First-principles data

We ran r2SCAN on NaIn(PO$_4$)F (space group No. 15) and found that its electron effective mass for density of states calculations is 0.50 m_e, its conduction-band effective DOS at 300 K is 9e+18 cm^-3, its gap to the next-higher conduction band is 2.36 eV, its m$_h$ is 4.6 m_e, its hole DOS effective mass is 7.9 m_e and its effective density of states in the valence band at 300 K is 5.6e+20 cm^-3.